{"formula": "amorphous InGaZnO4", "case": "Ga atom (bonded to 4 O; 2.84 Å from the defect) at an O vacancy (charge 0; the missing O was bonded to 2 Ga and 1 Zn; nearest metals Ga at 1.1 Å, Zn at 2.1 Å, Ga at 2.8 Å, Ga at 3.0 Å and Ga at 3.2 Å)", "xc": "r²SCAN", "remark": "not checked against measurements; a learned potential made the glass; with the core hole its sign may differ", "initial-state Ga 1s core-level binding energy shift relative to the Ga average in the defect-free film [eV]": 0.12, "initial-state gallium 1s core-electron binding energy minus that of the same atom without the defect [eV]": -0.12}
{"formula": "SiO2/Si3N4", "case": "Si atom (bonded to 4 N at 1.71 to 1.84 Å; 3.1 Å from the defect's centre; 6.9 Å into the amorphous Si3N4 from the interface) at an N vacancy (charge -2; spin moment 1 μB; 4.6 Å into the amorphous Si3N4 from the interface) in a stack", "xc": "r2SCAN ΔSCF on HSE06 geometries", "remark": "atoms' shifts narrowly missed their lab check; one small model of the interface; the mean of any spin-split line; atoms move off their sites; the frozen core made Si's shifts 12% too large in test molecules", "Si 2p core-level shift relative to the same atom in the defect-free structure [eV]": -1.31}
{"formula": "reaction NH3 + Si(OH)(OSiH3)3 → Si(NH2)(OSiH3)3 + H2O in aqueous solution", "case": "undissociated molecules at 1 mol/L in pure water, no explicit solvent", "xc": "ωB97M-V/SMD//B3LYP-D4", "remark": "checked against only a few measurements", "Gibbs free energy of reaction at 25 °C [kJ mol⁻¹]": 44.1, "electronic energy change of the reaction [kJ mol⁻¹]": 34.1}
{"formula": "pentatungsten trisilicide", "sg": "I4/mcm", "case": "W_i defect, having pushed one Si off its site", "xc": "r2SCAN + dilute-defect thermodynamics", "remark": "not checked against measurements; may not be converged with the cell's size", "effective defect formation energy in the stoichiometric compound at low temperature [eV]": 5.58}
{"formula": "NiAl", "sg": "Pm-3m", "case": "in compression along [100], other stresses relaxed", "xc": "r²SCAN", "remark": "past the first instability in r2SCAN", "length of the most stretched Ni–Ni bond at 24% compressive strain [Å]": 3.117, "length of the most stretched Ni–Ni bond at 26% compressive strain [Å]": 3.142, "length of the most stretched Ni–Ni bond at 28% compressive strain [Å]": 3.174, "length of the most stretched Ni–Ni bond at 30% compressive strain [Å]": 3.225}
{"formula": "Si(100)-(2×1), with one H on each dimer atom", "case": "Hf atom (in C3H9HfO3; bonded to 3 O, and to Si of the surface) of the adsorbed product of the step Si-H* + Hf(OMe)4 → Si-Hf(OMe)3* + MeOH, coverage 0.85 per nm²", "xc": "r2SCAN on r2SCAN+rVV10 geometries", "remark": "the product may have lower forms; less sure, as electrons probably drifted into a level that the hole pulls down", "Bader charge of Hf with the core hole (hole charge included) [e]": 2.21, "number of electrons gained by the adsorbate on core-hole formation from Bader analysis, which overestimates the charge transfer": 0.58}
{"formula": "wurtzite Al0.83Sc0.17N doped with 16.7% Y on the cation sites", "case": "stress-free, one quasi-random Al32Sc8Y8N48 cell, uniform polarization reversal through the layered hexagonal structure", "xc": "HSE06 on r2SCAN+rVV10 geometries", "remark": "not checked against measurements", "ferroelectric switching barrier [meV per formula unit]": 143.9}
{"formula": "C at the asymmetric Σ75 52.2° GB with planes (3 -4 0)/(2 -11 10) in face-centred cubic Rh", "case": "lowest arrangement found, 3.69 solute atoms per nm²", "xc": "RPBE", "remark": "not checked against measurements", "per-solute average segregation energy vs. the ground-state site in bulk Rh, negative if bound [eV]": -0.58}
{"formula": "O2 molecule at an interstitial site in amorphous InGaZnO with an In:Ga:Zn ratio of 2:1:3", "case": "at a site beside a void where it rests at charge 0 as a triplet O2 molecule, with O bonded to Zn at 2.39 Å, and O bonded to Zn at 2.20 Å, Zn at 2.35 Å, Fermi level at the conduction band minimum, against O2 gas", "xc": "DD-PBE0", "remark": "a learned potential made the glass; not checked against measurements, and a related check on crystals missed; without dispersion; one site in one model", "energy of formation for charge state 0 [eV]": 1.56, "energy of formation for charge state -1 [eV]": 0.54, "energy of formation for charge state -2 [eV]": -0.53}
{"formula": "dissociative attachment process e + SF3Cl → Cl⁻ + SF3 in the gas phase", "xc": "CCSD(T)//ωB97X-D3(BJ)", "remark": "not checked against measurements", "thermochemical reaction threshold ΔE(0 K) [eV]": -1.15}
{"formula": "InN(0001) with H background coverage around the reaction site", "case": "reaction GaH(g) + NH2* → NH(GaH2)* (insertion in a surface bond) at a surface In atom, H on three top atoms in four, a neighbouring In bears H, 1.30 nm² cell", "xc": "transition-state theory on r2SCAN+rVV10", "remark": "not checked against measurements; a lower path may exist; the surface rearranged as it relaxed", "log10 k (s⁻¹) for barrier crossing from the adsorbed state, 400 °C": -5.1, "log10 k (s⁻¹) for barrier crossing from the adsorbed state, 550 °C": -1.7, "log10 k (s⁻¹) for barrier crossing from the adsorbed state, 700 °C": 0.6}
{"formula": "amorphous phase of In-Ga-Zn-O with 1:3:6 cation stoichiometry", "case": "Zn atom (bonded to 4 O at 1.92 to 1.99 Å), defect-free, quenched sample 1", "xc": "LAK on r2SCAN geometries", "remark": "such values missed their lab check; a learned potential made the glass", "QCC C_Q for Zn-67 [MHz]": 25.5}
{"formula": "Si3Ge (P-4m2) with In on 2.08% of the Si sites (7.5×10²⁰ cm⁻³)", "case": "ordered alloy, periodic array of neutral dopants, site beside 2 Si and 2 Ge, at the undoped r2SCAN lattice, site symmetry mm2, no spin-orbit coupling", "xc": "TASK on r2SCAN geometries", "remark": "not checked against measurements; another form is close in energy, and other methods may prefer it", "rigid-band EV − EF of the undoped host at the same hole density [eV]": 0.318, "rigid-band density of states at the Fermi level of the undoped host at the same hole concentration [per eV per cm³]": 4e+21}
{"formula": "alpha-quartz SiO2", "sg": "P3221", "case": "F on O's site next to Ge on Si's site, charge +1, atom: O with 1 Si at 1.65 Å and 1 Ge at 1.70 Å, 1.7 Å from the defect", "xc": "r2SCAN ΔSCF", "remark": "such values missed their lab check", "O 1s core-level shift relative to the perfect crystal [eV]": 1.40, "initial-state contribution to the O 1s core-level shift relative to the perfect crystal [eV]": 1.91, "final-state contribution to the O 1s core-level shift relative to the perfect crystal [eV]": -0.51}
{"formula": "HfO2 with the monoclinic P21/c structure and dual cation substitution by Y (6.25%) and Nb (6.25%)", "case": "clamped to the polar phase's (001) plane at 0% biaxial strain, in its own lowest orientation, one quasi-random Hf28Y2Nb2O64 cell", "xc": "GGA-PBEsol", "remark": "not checked against measurements", "average clamped static dielectric constant": 19.2, "out-of-plane static permittivity at fixed strain, long axis along the film normal and twofold axis in plane": 15.9, "average high-frequency dielectric constant ε∞": 5.07, "smallest principal static relative permittivity, strain-clamped": 15.5, "intermediate principal clamped static permittivity ε^S": 20.7, "greatest principal value of the static relative permittivity tensor at zero strain change": 21.5}
{"formula": "reaction of adsorbed SiH4 with adsorbed F to form adsorbed SiH3 and adsorbed HF on the (110) surface of CsCl-structured RuSi terminated by both Ru and Si", "xc": "r2SCAN+rVV10//rev-vdW-DF2", "remark": "not checked against measurements", "reaction energy at infinite separation of the adsorbed species [eV]": 0.96}